First-principles data

* (0001)-oriented wurtzite-type Al<sub>0.67</sub>Sc<sub>0.33</sub>N between Ru(0001) electrodes at zero bias, 8 cation planes thick, ordered alloy with zigzag chains of the rarer cation, hcp Ru strained to fit the film, abrupt single-domain model, with 1/3 N added for each outermost cation at its top interface, polarized away from the top interface: PBEsol on r2SCAN+rVV10 geometries (remark: not checked against measurements) Φ<sub>n</sub>(top interface) − Φ<sub>n</sub>(stoichiometric top interface) 0.49 eV
* shorted BaTiO<sub>3</sub>-based FeCAP (P4mm phase, (001) orientation) with Pt(001) electrodes, thickness 17 cation planes, BaO ends, fcc Pt electrodes strained to the ferroelectric, ideal sharp monodomain model, complete Sr replacement of the top interface's outermost cations, P pointing away from the top interface: r2SCAN+rVV10 (remark: not checked against measurements) Φ<sub>n</sub>(top interface) − Φ<sub>n</sub>(stoichiometric top interface) 0.29 eV
* polar orthorhombic Hf<sub>0.5</sub>Zr<sub>0.5</sub>O<sub>2</sub>(001) thin film (space group Pca2_1) with silicon-terminated CoSi<sub>2</sub>(001) top and bottom electrodes shorted together, 8 cation planes thick, ordered alloy, fluorite-type CoSi2 strained to fit the film, abrupt single-domain model, polarization counted from cubic fluorite, with 1/2 O removed and 1/2 N added for each outermost cation at its top interface, polarized toward the top interface: r2SCAN+rVV10 (remark: not checked against measurements; the electrode is strained by up to 5.1%) Φ<sub>n</sub>(top interface) − Φ<sub>n</sub>(stoichiometric top interface) 0.51 eV
* zero-bias junction of FE Hf<sub>0.5</sub>Zr<sub>0.5</sub>O<sub>2</sub>(001) (Pca2_1) with N-terminated TiN(111) on both sides, 8 cation planes thick, ordered alloy, rock-salt TiN strained to fit the film, abrupt single-domain model, polarization counted from cubic fluorite, with 1 O added for each outermost cation at its top interface, polarized toward the top interface: r2SCAN+rVV10 (remark: not checked against measurements; an electrode reconstructed; an electrode reconstructed in the reference capacitor) Φ<sub>n</sub>(top interface) − Φ<sub>n</sub>(stoichiometric top interface) -2.00 eV
* zero-bias junction of FE ZrO<sub>2</sub>(001) (Pca2_1) with Ti-terminated TiN(111) on both sides, 8 cation planes thick, rock-salt TiN strained to fit the film, abrupt single-domain model, polarization counted from cubic fluorite, with 1 O added for each outermost cation at its top interface, polarized away from the top interface: TASK on r2SCAN+rVV10 geometries (remark: not checked against measurements; a band edge is near the Fermi level in r2SCAN+rVV10, so carriers may spill into the film in the reference capacitor; electrons in the film probably pin an interface's barrier in the reference capacitor) Φ<sub>n</sub>(top interface) − Φ<sub>n</sub>(stoichiometric top interface) 0.59 eV
* a shorted capacitor of polar (Pca21) HfO2 (001) between Mo(110) electrodes, 8 cation planes thick, bcc Mo strained to fit the film, abrupt single-domain model, polarization counted from cubic fluorite, with 1 O added for each outermost cation at its top interface, polarized toward the top interface: RPBE on r2SCAN+rVV10 geometries (remark: not checked against measurements) Φ<sub>n</sub>(top interface) − Φ<sub>n</sub>(stoichiometric top interface) -0.45 eV
* short-circuited Mo(110)/Pca2_1-ZrO<sub>2</sub>(001)/Mo(110) heterostructure, 8 cation planes thick, bcc Mo strained to fit the film, abrupt single-domain model, polarization counted from cubic fluorite, with 1/2 O added for each outermost cation at its top interface, polarized toward the top interface: RPBE on r2SCAN+rVV10 geometries (remark: not checked against measurements) Φ<sub>n</sub>(top interface) − Φ<sub>n</sub>(stoichiometric top interface) -0.01 eV
* polar o-phase (Pca21) Hf<sub>0.5</sub>Zr<sub>0.5</sub>O<sub>2</sub> (111) layer between two grounded Rh (111) contacts, 6 cation planes thick, ordered alloy, fcc Rh strained to fit the film, abrupt single-domain model, polarization counted from cubic fluorite, with 1/2 O added for each outermost cation at its top interface, polarized toward the top interface: TASK on r2SCAN+rVV10 geometries (remark: not checked against measurements) Φ<sub>n</sub>(top interface) − Φ<sub>n</sub>(stoichiometric top interface) 0.77 eV
* (0001)-oriented wurtzite-type AlN between Ru(0001) electrodes at zero bias, 8 cation planes thick, hcp Ru strained to fit the film, abrupt single-domain model, with 1/3 N added for each outermost cation at its top interface, polarized away from the top interface: PBEsol on r2SCAN+rVV10 geometries (remark: not checked against measurements; sensitive to the k-mesh in the reference capacitor) Φ<sub>n</sub>(top interface) − Φ<sub>n</sub>(stoichiometric top interface) -0.48 eV
* polar o-phase (Pca21) Hf<sub>0.5</sub>Zr<sub>0.5</sub>O<sub>2</sub> (111) layer between two grounded Ir (111) contacts, 6 cation planes thick, ordered alloy, fcc Ir strained to fit the film, abrupt single-domain model, polarization counted from cubic fluorite, with 1/2 O added for each outermost cation at its top interface, polarized away from the top interface: TASK on r2SCAN+rVV10 geometries (remark: not checked against measurements) Φ<sub>n</sub>(top interface) − Φ<sub>n</sub>(stoichiometric top interface) 0.89 eV
* a shorted capacitor of wurtzite Al0.67Sc0.33N (0001) between Mo(110) electrodes, 8 cation planes thick, ordered alloy with zigzag chains of the rarer cation, bcc Mo strained to fit the film, single domain, with Mg in place of all the outermost cations at its top interface, polarized away from the top interface: r2SCAN+rVV10 (remark: not checked against measurements) Φ<sub>n</sub>(top interface) − Φ<sub>n</sub>(stoichiometric top interface) 0.62 eV
* short-circuited Mo(110)/Pca2_1-Hf<sub>0.5</sub>Zr<sub>0.5</sub>O<sub>2</sub>(001)/Mo(110) heterostructure, 8 cation monolayers, ordered alloy, bcc Mo adapted to the film's in-plane lattice, sharp single-domain model, polarization taken relative to cubic fluorite, top interface with all outermost cations substituted by Ta and 1/2 additional O per outermost cation, polarization pointing from the top interface toward the bottom: TASK on r2SCAN+rVV10 geometries (remark: not checked against measurements) Φ<sub>n</sub>(top interface) − Φ<sub>n</sub>(stoichiometric top interface) 0.60 eV